Calculated properties

## TaNbCo4 (P-6m2), +1% biaxial strain in the (0001) plane
PBEsol results
lattice constant a: 4.744 Å
lattice constant c: 7.592 Å
density: 11.44 g/cm³
mean distance to the nearest neighbour: 2.479 Å
shortest distance from Ta to its first shell of neighbours: 2.739 Å
longest distance from Ta to its first shell of neighbours: 2.908 Å

## Cr2NbMoN4 (P3m1, trigonal), (0001) plane strained biaxially by +0.5%
PBEsol results
lattice constant a: 2.796 Å
lattice constant c: 10.79 Å
density: 7.931 g/cm³
mean distance to the nearest neighbour: 2.077 Å
shortest distance from Cr to its first shell of neighbours: 2.027 Å
longest distance from Cr to its first shell of neighbours: 2.071 Å

## RbFeBr4 (P4/mmm, tetragonal)
r2SCAN results
lattice constant a: 5.070 Å
lattice constant c: 8.309 Å
density: 3.584 g/cm³
mean distance to the nearest neighbour: 2.750 Å

## LiFeAs (P4/nmm), spins alternating (001) planes
PBE results
lattice constant a: 3.777 Å
lattice constant c: 6.127 Å
density: 5.232 g/cm³
mean distance to the nearest neighbour: 2.461 Å
experiment: LiFeAs (anti-PbFCl type, P4/nmm): a = 3.775, c = 6.353 Å

## Al2B2N3P (Pmm2)
rev-vdW-DF2 results
lattice constant a: 3.010 Å
lattice constant b: 6.243 Å
lattice constant c: 5.343 Å
density: 2.458 g/cm³
mean distance to the nearest neighbour: 1.606 Å
shortest distance from Al to its first shell of neighbours: 1.723 Å

## ordered GeS0.5Te0.5 (Cm, monoclinic)
r2SCAN results
lattice constant a: 7.700 Å
lattice constant b: 4.002 Å
lattice constant c: 13.31 Å
density: 5.111 g/cm³
mean distance to the nearest neighbour: 2.585 Å
β of the conventional cell: 105.0 °

## Zn3Ge2 (P4/mbm, tetragonal), at 16 GPa
PBE results
lattice constant a: 6.452 Å
lattice constant c: 3.658 Å
density: 7.445 g/cm³
mean distance to the nearest neighbour: 2.510 Å
shortest distance from Zn to its first shell of neighbours: 2.506 Å
longest distance from Zn to its first shell of neighbours: 2.710 Å

## TiSi2C3 (P6_3mc, hexagonal)
PBE results
lattice constant a: 3.158 Å
lattice constant c: 15.81 Å
density: 3.407 g/cm³
mean distance to the nearest neighbour: 1.922 Å

## InGaZnO4 (R3m, rhombohedral), (0001) plane strained biaxially by +1.6%
PBE results
lattice constant a: 3.410 Å
lattice constant c: 25.71 Å
density: 6.040 g/cm³
mean distance to the nearest neighbour: 2.014 Å
shortest distance from Zn to its first shell of neighbours: 2.000 Å
longest distance from Zn to its first shell of neighbours: 2.038 Å
experiment: InGaZnO4 (R-3m): density 6.1 g/cm³ (single crystal, epitaxial film, X-ray reflectivity)

## HfZrTiN3 (P3m1, trigonal), (0001) plane strained biaxially by +1.6%
r2SCAN results
lattice constant a: 3.209 Å
lattice constant c: 15.21 Å
density: 8.807 g/cm³
mean distance to the nearest neighbour: 2.231 Å
shortest distance from N to its first shell of neighbours: 2.177 Å
longest distance from N to its first shell of neighbours: 2.316 Å

## La2TiMnO6 (Fm-3m)
LDA results
lattice constant a: 7.604 Å
density: 7.200 g/cm³
mean distance to the nearest neighbour: 2.046 Å

## La3Ti2N3O4 (I-4m2, tetragonal), at 4 GPa
PBEsol results
lattice constant a: 3.876 Å
lattice constant c: 20.37 Å
density: 6.713 g/cm³
mean distance to the nearest neighbour: 2.116 Å
shortest distance from N to its first shell of neighbours: 1.907 Å
longest distance from N to its first shell of neighbours: 1.942 Å

## Ba2TiPbO6 (P4/mmm)
PBE results
lattice constant a: 5.888 Å
lattice constant c: 4.209 Å
density: 7.121 g/cm³
mean distance to the nearest neighbour: 2.205 Å

## BP (P6_3mc, hexagonal), at 10 GPa
LDA results
lattice constant a: 3.109 Å
lattice constant c: 5.163 Å
density: 3.211 g/cm³
mean distance to the nearest neighbour: 1.910 Å
experiment: BP (sphalerite, F-43m) at ambient pressure: density 2.97 g/cm³ (theoretical (X-ray) density)

## GdCuSb2 (P4/nmm, tetragonal)
PBE results
lattice constant a: 4.334 Å
lattice constant c: 9.947 Å
density: 8.254 g/cm³
mean distance to the nearest neighbour: 2.905 Å
shortest distance from Gd to its first shell of neighbours: 3.193 Å
longest distance from Gd to its first shell of neighbours: 3.306 Å

## Ga4AsSb3 (R3m), +3% biaxial strain in the (0001) plane
PBEsol results
lattice constant a: 4.380 Å
lattice constant c: 81.84 Å
density: 5.269 g/cm³
mean distance to the nearest neighbour: 2.597 Å
shortest distance from Ga to its first shell of neighbours: 2.458 Å
longest distance from Ga to its first shell of neighbours: 2.672 Å

## ordered Cs0.5Rb0.5CrF5 (P2_1, monoclinic)
PBE+U results
lattice constant a: 5.682 Å
lattice constant b: 11.00 Å
lattice constant c: 7.983 Å
β of the conventional cell: 90.10 °

## ZnSnO3 (R32, rhombohedral), at 5 GPa
PBEsol results
lattice constant a: 5.229 Å
lattice constant c: 14.04 Å
density: 6.958 g/cm³
mean distance to the nearest neighbour: 2.012 Å

## ZrGe2N4 (R3m), +1.5% uniaxial strain along [0001]
PBEsol results
lattice constant a: 6.007 Å
lattice constant c: 15.31 Å
density: 6.093 g/cm³
mean distance to the nearest neighbour: 1.981 Å
shortest distance from Ge to its first shell of neighbours: 1.878 Å
longest distance from Ge to its first shell of neighbours: 2.106 Å

## MnFe2Pd3Ni6 (Pm, monoclinic)
PBEsol results
lattice constant a: 5.139 Å
lattice constant b: 3.618 Å
lattice constant c: 8.096 Å
density: 9.746 g/cm³
mean distance to the nearest neighbour: 2.487 Å
β of the conventional cell: 108.5 °

## ordered Sn0.25Si1.25Ge0.5C (P3m1, trigonal), -1.5% uniaxial deformation along [1-100]
PBE results
lattice constant a: 3.361 Å
lattice constant c: 17.58 Å
density: 4.338 g/cm³
mean distance to the nearest neighbour: 1.987 Å
shortest distance from Sn to its first shell of neighbours: 2.120 Å
longest distance from Sn to its first shell of neighbours: 2.123 Å

## ordered GeS0.25Se0.75 (Pm, monoclinic), (001) plane strained biaxially by +0.5%
rev-vdW-DF2 results
lattice constant a: 4.394 Å
lattice constant b: 3.861 Å
lattice constant c: 10.91 Å
density: 5.020 g/cm³
mean distance to the nearest neighbour: 2.541 Å
shortest distance from Ge to its first shell of neighbours: 2.432 Å

## Cs2LiLaCl6 (P4/mmm, tetragonal), (001) plane strained biaxially by -2%
PBE results
lattice constant a: 7.436 Å
lattice constant c: 5.685 Å
density: 3.298 g/cm³
mean distance to the nearest neighbour: 2.855 Å
shortest distance from Cs to its first shell of neighbours: 3.718 Å
longest distance from Cs to its first shell of neighbours: 3.873 Å
experiment: Cs2LiLaCl6 (elpasolite, Fm-3m): density 3.3 g/cm³ (single crystal, Ce-doped)

## WSTe (R3m, rhombohedral)
PBE+D3(BJ) results
lattice constant a: 3.275 Å
lattice constant c: 19.38 Å
density: 9.503 g/cm³
mean distance to the nearest neighbour: 2.528 Å

## ordered Ba0.5Ca0.5Mg2As2 (P2/m, monoclinic)
PBEsol results
lattice constant a: 7.389 Å
lattice constant b: 4.407 Å
lattice constant c: 7.634 Å
density: 3.837 g/cm³
mean distance to the nearest neighbour: 2.756 Å
β of the conventional cell: 90.29 °

## TaVO5 (P2_1/m, monoclinic), at 4.5 GPa
r2SCAN results
lattice constant a: 3.869 Å
lattice constant b: 3.695 Å
lattice constant c: 12.32 Å
density: 5.880 g/cm³
mean distance to the nearest neighbour: 1.797 Å
shortest distance from V to its first shell of neighbours: 1.600 Å

## InGa2AsSb2 (Cm, monoclinic)
PBEsol results
lattice constant a: 14.34 Å
lattice constant b: 4.315 Å
lattice constant c: 12.18 Å
density: 5.579 g/cm³
mean distance to the nearest neighbour: 2.564 Å
β of the conventional cell: 115.2 °

## ordered Sn0.125Si0.875C (Pm, monoclinic), (001) plane strained biaxially by +0.75%
PBE results
lattice constant a: 5.512 Å
lattice constant b: 3.175 Å
lattice constant c: 10.34 Å
density: 3.775 g/cm³
mean distance to the nearest neighbour: 1.909 Å
shortest distance from Sn to its first shell of neighbours: 2.079 Å

## ZrSi2O6 (C222), +3.6% biaxial strain in the (001) plane
r2SCAN results
lattice constant a: 5.351 Å
lattice constant b: 10.27 Å
lattice constant c: 5.708 Å
density: 2.576 g/cm³
mean distance to the nearest neighbour: 1.662 Å
shortest distance from Zr to its first shell of neighbours: 1.963 Å

## GeSnN2 (R-3m), at 5 GPa
r2SCAN results
lattice constant a: 3.262 Å
lattice constant c: 16.36 Å
density: 7.250 g/cm³
mean distance to the nearest neighbour: 2.278 Å
shortest distance from N to its first shell of neighbours: 2.226 Å
longest distance from N to its first shell of neighbours: 2.433 Å

## ScMn2OsB4 (Cmcm, orthorhombic)
PBE results
lattice constant a: 2.950 Å
lattice constant b: 11.30 Å
lattice constant c: 9.408 Å

## HfTaNb2N4 (P2/m, monoclinic)
r2SCAN results
lattice constant a: 5.423 Å
lattice constant b: 3.138 Å
lattice constant c: 5.444 Å
density: 11.43 g/cm³
mean distance to the nearest neighbour: 2.199 Å
β of the conventional cell: 109.4 °